Computed values

atomic Zn adsorbed on Ir(111) | optB88-vdW//rev-vdW-DF2 (remark: the same calculation in rev-vdW-DF2 missed its lab check) | adsorption energy (negative if bound): -1.68 eV | formation energy (against Zn(s)): -0.62 eV
LiPdIn2 (Fm-3m) | PBEsol (remark: not checked against measurements) | squared Drude plasma energy: 46.9 eV²
Cu(701) surface (No. 225), stepped surface with (100) terraces, unreconstructed | LDA on rescaled PBEsol geometries (remark: not checked against measurements) | work function: 4.82 eV [expt.: Cu (Fm-3m): work function 4.4 eV (clean surface)]
the gas-phase dissociation GaF2Cl⁺ → GaF2⁺ + Cl | ωB97M-V//ωB97X-D3(BJ) (remark: not checked against measurements) | dissociation energy at 0 K: 1.15 eV
Br adlayer on the mixed Hf/N-terminated HfN(100) surface, supercell area of 1.03 nm² | harmonic free energies on optB88-vdW//rev-vdW-DF2 (remark: not checked against measurements; rough, and ignores reactions) | equilibrium coverage (200 °C, under 10 Pa of Br2): 8.8 per nm² | equilibrium coverage (300 °C, under 10 Pa of Br2): 8.8 per nm² | equilibrium coverage (400 °C, under 10 Pa of Br2): 8.8 per nm²
bond-breaking step that turns adsorbed Rh(C2H5)F2 into adsorbed Rh(C2H5)F plus fluorine adatom on Al/Rh-terminated RhAl(110) | harmonic transition-state theory on r²SCAN+rVV10//rev-vdW-DF2 (remark: the same calculation in rev-vdW-DF2 missed its lab check on barriers) | log10 of the forward rate constant in s⁻¹ (200 °C): 7.3 | log10 of the forward rate constant in s⁻¹ (300 °C): 8.2 | log10 of the forward rate constant in s⁻¹ (400 °C): 8.9 | log10 of the backward rate constant in s⁻¹ (300 °C, per site at unit coverages): 7.2
amorphous In-Ga-Zn oxide (In:Ga:Zn = 2:1:1), O atom (neighbours Zn at 1.94 Å (which has 4 O), In at 2.05 Å (6 O), In at 2.11 Å (6 O)), defect-free, quenched sample 4, 1 eV broadening, energy scale calibrated to ZnO's measured peak | r²SCAN with half a core hole (remark: not checked against measurements; a learned potential made the glass) | peak cross-section of the O K-edge absorption (1st of 3 peaks): 1.05 Mb | peak cross-section of the O K-edge absorption (2nd of 3 peaks): 0.63 Mb | peak cross-section of the O K-edge absorption (3rd of 3 peaks): 0.77 Mb
α-cristobalite SiO2(101) with 4.9 single silanols per nm², band of the O-H stretch of OH bonded to Si (2 modes per cell) at the reacting site before the step O-H* + Si(nPr)Cl3 → O-Si(nPr)Cl2* + HCl, 1.6 nm² cell | PBEsol (remark: such values missed their lab check in r2SCAN+rVV10) | harmonic wavenumber (intensity-weighted mean): 3588 cm-1
ordinary Al–O bond in the vicinity of the interface of amorphous HfO2 on amorphous Al2O3, 1.3 Å into the amorphous Al2O3 from interface 1, total charge 0, reaction: Al-O + H2 → Al-H + H-O | r²SCAN + transition-state theory with a kT/h prefactor (remark: one path at one site in one model; the bonds that change differ from those named; not checked against measurements) | log10 of the zero-point-corrected forward rate per second (at 125 °C): -3.8 | log10 of the zero-point-corrected forward rate per second (at 400 °C): 3.2 | log10 of the zero-point-corrected reverse rate per second (at 125 °C): 9.3 | log10 of the zero-point-corrected reverse rate per second (at 400 °C): 11.0
B substituting for one Ti atom at a depth of 1.0 Å in Si-terminated C54 TiSi2(111), axis convention a < b < c, B relaxes away from the substitutional site | rev-vdW-DF2 (remark: this method missed its lab check on pure metals; the clean surface is partly reconstructed; a host atom moved far off its site) | substitution energy (B taken from gaseous BH3 minus 3/2 H2, Ti returned to solid Ti): 1.92 eV
wz-Al0.83Sc0.17N with a cation-site In concentration of 4.17%, zero stress, one Al38Sc8In2N48 SQS supercell, coherent switching path through the planar layered-hexagonal structure | PBEsol (remark: not checked against measurements) | switching barrier: 141.9 meV per formula unit | energy of the reversed state relative to the start, with the dopants left in place: 0.7 meV per formula unit | spontaneous polarization (half the charge switched along c): 122.7 μC/cm²
monoclinic Hf0.75Zr0.25O2, space group P21/c, no applied stress, one SQS realization with cell contents Hf24Zr8O64 | HSE06 | calculated band gap: 5.54 eV
gaseous SiF4(py), name: tetrafluoro(pyridine)silicon | ωB97M-V//ωB97X-D3(BJ) (remark: not checked against measurements) | vertical ionization energy: 10.62 eV | adiabatic ionization energy (the cation is in loosely held pieces): 9.39 eV | vertical electron affinity: 0.28 eV | adiabatic electron affinity: 0.98 eV | anion vertical detachment energy: 1.76 eV
Nb (No. 229), lattice vacancy adjacent to a substitutional Zn impurity, ground-state configuration along the migration path | RPBE (remark: the same calculation in PBEsol missed its lab check) | lowest principal value of the elastic dipole (positive if it expands the crystal): -12.4 eV | middle principal value of the elastic dipole (positive if it expands the crystal): -12.4 eV | highest principal value of the elastic dipole (positive if it expands the crystal): -9.8 eV
amorphous HfO2 with 6.7 OH per nm², reaction SiPh(OMe)3 → SiPh(OMe)2* + OMe* (SiPh(OMe)3 = trimethoxy(phenyl)silane), 1.19 nm² cell | ωB97M-V//r²SCAN+rVV10 (remark: r2SCAN+rVV10 missed its lab check on barriers; a lower path may exist; a proton moves first, over the path's highest saddle; includes a surface proton's move; one patch of a glass that a learned potential made; other bonds change too) | activation barrier (from the adsorbed state): 0.04 eV
the reaction SiH3N(CH3)2* → SiH2N(CH3)2* + H* on Si-terminated PtSi(011) (axes b < a < c) | optB88-vdW//rev-vdW-DF2 (remark: the same calculation in rev-vdW-DF2 missed its lab check; DFT didn't follow the whole path) | activation barrier from the adsorbed reactant: 0.42 eV | energy of the transition state relative to the gas-phase reactant: -1.00 eV
Ru(0001) under 3% of biaxial tension | r²SCAN+rVV10 | d-band centre of top-layer Ru relative to the Fermi level: -1.47 eV
amorphous Y2O3 network, reaction Y-O + H2O → Y-OH + H-O of one molecule with one Y-O bond, lowest obtained in a survey of bonds of the same type | PBE0-D3(BJ) on r²SCAN+rVV10 geometries (remark: the same calculation in r2SCAN+rVV10 missed its lab check on reaction energies; a learned potential made the glass; the search is unsure in glasses with a metal; the attacked bond doesn't fully break) | reaction energy (from the free gas and the empty glass, negative if favourable): -1.47 eV
the gas-phase abstraction Ru(dmbd)(CO)3 + H → Ru(CH3C(CH2)C(CH2)CH2)(CO)3 + H2, dmbd: 2,3-dimethylbutadiene | transition-state theory with Eckart tunneling on PBE0-D3(BJ)//ωB97X-D3(BJ) (remark: not checked against measurements) | log10 of the rate constant in cm³ molecule⁻¹ s⁻¹ (100 °C, high-pressure limit): -13.5 | log10 of the rate constant in cm³ molecule⁻¹ s⁻¹ (200 °C, high-pressure limit): -13.0 | log10 of the rate constant in cm³ molecule⁻¹ s⁻¹ (300 °C, high-pressure limit): -12.6 | log10 of the rate constant in cm³ molecule⁻¹ s⁻¹ (400 °C, high-pressure limit): -12.3
amorphous Ta2O5 with 4.7 OH per nm², reaction O-H* + MoO2Cl2 → O-MoO2Cl* + HCl at a full inhibitor layer of butanethiol (bound by BuSH + OH* → C4H9S* + H2O; 3.1 per nm²), less one molecule per cell,, 1.27 nm² cell, gas at 10 Pa | transition-state theory on optB88-vdW//r²SCAN+rVV10 (remark: not checked against measurements; an unconfirmed saddle; one patch of a glass that a learned potential made; the separated products may be too high; the slab has a lower form; with estimated vibrations) | log10 of the net rate per site in s⁻¹, ignoring competing reactions (250 °C): 4.0 | log10 of the net rate per site in s⁻¹, ignoring competing reactions (400 °C): 3.2 | log10 of the net rate per site in s⁻¹, ignoring competing reactions (550 °C): 2.6
gas-phase dissociation AlMe2Cl → AlMe2 + Cl | PBE0-D3(BJ)//ωB97X-D3(BJ) (remark: not checked against measurements) | bond dissociation energy at 0 K: 5.15 eV
cyclo[CH2CH2CH2CHCH] adsorbed on Ni/Si-terminated NiSi(010) (axes b < a < c) | rev-vdW-DF2 (remark: this method missed its lab check) | adsorption energy (negative if bound): -1.95 eV | formation energy (against CH4(g) and H2(g)): 2.86 eV
antiparallel bilayer of HfS2 on H-MoTe2 sliding from AbA BaC to AbA CbA stacking, sites labeled bottom to top, uppercase for anions and lowercase for cations, strained to the same lattice parameter | optB86b-vdW (remark: not checked against measurements; rough, as the gap is nearly or fully closed; sensitive to the choice of valence shells) | interlayer binding energy (in AbA CbA stacking): 23.98 meV/Å² | sliding barrier (out of AbA CbA stacking): 22.72 meV per unit cell | sliding barrier per area (out of AbA CbA stacking): 2.067 meV/Å² | sliding barrier (out of AbA BaC stacking): 8.95 meV per unit cell | peak interlayer shear stress (out of AbA CbA stacking): 456 MPa
diamond-cubic Ge (Fd-3m), interstitial Zn, net spin 1 μB at charge +1 and 0 μB at charge 0 | r2SCAN | mass-weighted displacement ΔQ between the charge states (+1/0): 0.45 amu^½ Å | largest displacement of an atom between the charge states (+1/0): 0.01 Å
Zr (No. 194), Ag diffusing interstitially | r2SCAN (remark: not checked against measurements) | solution energy at the highest saddle (against bulk Ag): 2.71 eV
neutral P atom interacting with a neutral Ge atom in vacuum, ΔE = E_pair − ΣE_atom, lowest electronic state identified | scalar-relativistic Hartree-Fock (remark: not checked against measurements) | interaction energy (0.5 Å apart): 957.6 eV | interaction energy (0.6 Å apart): 541.7 eV | interaction energy (0.7 Å apart): 306.9 eV | interaction energy (0.8 Å apart): 183.4 eV | interaction energy (0.9 Å apart): 115.9 eV | interaction energy (1 Å apart): 76.06 eV
gas-phase DEA reaction e⁻ + C2F2 → CF⁻ + CF, parent molecule: difluoroacetylene | CCSD(T)//ωB97X-D3(BJ) (remark: not checked against measurements) | thermochemical threshold energy at 0 K: 4.43 eV
1L-In2S3 (α-In2Se3 type), ε_biaxial = +1%, optimised from a polar initial guess, 4-coordinated metal side down and 6-coordinated side up | HSE06 on r²SCAN+rVV10 geometries (remark: not checked against measurements) | valence band maximum relative to the vacuum above (at 0.29 of the way from Γ to M): -7.787 eV | conduction band minimum relative to the vacuum above (at Γ): -5.754 eV
CoSi2 (Fm-3m), free-standing 1.77 nm thick (100) film, 13 atomic layers, both faces Si-terminated, 300 K, current along [011], by projection on atomic spheres | r2SCAN | share of the ballistic conductance (layer 1 from the top, Si): 7.3 % | share of the ballistic conductance (layer 2 from the top, Co): 14.1 % | share of the ballistic conductance (layer 3 from the top, Si): 2.8 % | share of the ballistic conductance (layer 4 from the top, Co): 10.5 % | share of the ballistic conductance (layer 5 from the top, Si): 2.9 % | share of the ballistic conductance (layer 6 from the top, Co): 10.9 %
W native oxide, modeled as a-WO3 with 4.1 OH/nm², reaction pyridine → C5H4N* + H* (by C-H scission), 1.46 nm² slab cell, gas phase at 10 Pa | transition-state theory on r²SCAN+rVV10 (remark: this method missed its lab check on sticking probabilities; a lower path may exist; one patch of a glass that a learned potential made; the product can fall back, so it assumes a further step that takes 1 s; with estimated vibrations) | log10 of the net rate per site in s⁻¹, ignoring competing reactions (150 °C): -19.5 | log10 of the net rate per site in s⁻¹, ignoring competing reactions (250 °C): -17.8 | log10 of the net rate per site in s⁻¹, ignoring competing reactions (350 °C): -16.9 | log10 of the net rate per site in s⁻¹, ignoring competing reactions (450 °C): -16.3
wurtzite InN (P63mc), Mg on In's site, charge -1, no free-carrier scattering, 1e20 defects/cm³, 300 K, relaxation-time approximation | PBEsol (partly with r²SCAN force constants) + T-matrix and Boltzmann transport (remark: the same calculation in r2SCAN missed its lab check on dopants that give free carriers; the defect's scattering is probably a little low; the host's gap nearly or wholly closes in this functional) | phonon frequency (below which 50% of the heat is carried): 1.7 THz | phonon mean free path (below which 50% of the heat is carried): 360 nm
bare W(110), inhibitor layer of tris(dimethylamino)(methyl)silane (bound by SiMe(NMe2)3 → SiC5H15N2* + C2H6N*), 1.48 nm² cell | optB88-vdW//r²SCAN+rVV10 (remark: r2SCAN+rVV10 missed its lab check on layers' densities and losses) | reaction energy per added molecule (from 0 to 0.7 per nm²): -3.45 eV | reaction energy per added molecule (from 0.7 to 1.3 per nm²): -2.29 eV | reaction energy per added molecule (from 1.3 to 2 per nm²): 4.09 eV